Calculated properties

According to HSE, monoclinic Ba1 Ca1 O4 Ti1 [P21/c] has a calculated band gap of 5.90 eV. According to r²SCAN, the (110) facet of tetragonal Co1 Cu1 Ge2 Zr2 [I-42d] (without spin polarization) has a surface energy of 2.15 J/m². At the r²SCAN level, ZrMnCo4ZnSn [P4/mmm] shows a density of 8.51 g/cm³, an energy above competing phases of 143 meV/atom, a cohesive energy of 4.19 eV/atom and a states at Fermi level of 0.38 per eV per atom. At the r²SCAN level, Sc2MoB5 [Cmcm] shows a density of 4.99 g/cm³, an energy above competing phases of 33 meV/atom, a cohesive energy of 6.38 eV/atom and a states at Fermi level of 0.25 per eV per atom. At the the Boltzmann equation for a metal (on r2SCAN's electron-phonon coupling, with PBEsol's spin-orbit correction) level, Sc5Sb4Se [I4/m] (spin-orbit: if heavy) shows a phonon-limited resistivity at 300 K of 22.50 μΩ cm, a phonon-limited resistivity at 300 K along the best direction in r2SCAN, with any correction for spin-orbit coupling of 22.08 μΩ cm, a ratio of the highest to the lowest resistivity by direction in r2SCAN, with any correction for spin-orbit coupling of 1.06, a mean free path of electrons at 300 K in r2SCAN, with any correction for spin-orbit coupling of 13.6 nm, a Drude lifetime of the electrons at 300 K in r2SCAN, with any correction for spin-orbit coupling of 22.1 fs and a resistivity at 300 K of a square wire 8 nm wide in r2SCAN, with any correction for spin-orbit coupling of 43.8 μΩ cm. At the Meep, on r2SCAN+rVV10 with the gap of HSE06 level, LiAlTe2 [I-42d] shows a wire-grid extinction ratio at 193 nm of 24.9 dB and a wire-grid transmittance at 193 nm of 30 %. At the r²SCAN level, cubic K1 Mo1 O3 [Pm-3m] shows an energy of formation of -2.23 eV per atom. At the vdW-DF-cx level, orthorhombic Ga4 Se3 [Pnnm] shows a net moment of 0.00 μB per atom. At the r²SCAN level, monoclinic Au1 Cu2 Pb1 Pd1 Y1 [Cm] shows a volume of 17.8 Å³ per atom. At the r²SCAN level, cubic Ti1 W1 [Fd-3m] shows a net moment of 0.42 μB per atom. According to Boltzmann equation in r2SCAN, c-BN (temperature: 300) has a mean lattice thermal conductivity in r2SCAN at 300 K of 850.0 W/(m K), a lattice thermal conductivity in its worst direction at 300 K by the Boltzmann equation in r2SCAN of 849.76 W/(m K), a ratio of the best direction's lattice thermal conductivity to the worst's at 300 K by the Boltzmann equation in r2SCAN of 1.00, a mean width of the phonons, as a share of their frequency, at 300 K by the Boltzmann equation in r2SCAN of 0.00 % and a share of the lattice thermal conductivity that is tunnelling between modes at 300 K by the Boltzmann equation in r2SCAN of 0.00 %. Measurements on it find a thermal conductivity of 6 W/(cm K) (cubic, polycrystal). According to Boltzmann equation in r2SCAN+rVV10, Cd2AuGaTe4 [I-42m] (temperature: 300) has a mean lattice thermal conductivity in r2SCAN with dispersion forces at 300 K of 0.59 W/(m K), a lattice thermal conductivity in its worst direction at 300 K by the Boltzmann equation in r2SCAN of 0.56 W/(m K), a ratio of the best direction's lattice thermal conductivity to the worst's at 300 K by the Boltzmann equation in r2SCAN of 1.10, a mean width of the phonons, as a share of their frequency, at 300 K by the Boltzmann equation in r2SCAN of 6.94 % and a share of the lattice thermal conductivity that is tunnelling between modes at 300 K by the Boltzmann equation in r2SCAN of 19.20 %.